First-principles data

According to r²SCAN+U, CaCrP2O7 (space group P-1) has a Neel temperature of 7.1 K, a mean field temperature of 41 K, a Curie Weiss temperature of -31 K, a magnon bandwidth of 3.9 meV, a fastest magnon speed of 1.3 km/s and a slowest magnon speed of 0.53 km/s.